r2SCAN+rVV10 run on La6CaTe8 in Fm-3m, cubic finished: formation enthalpy = -1.86 eV/atom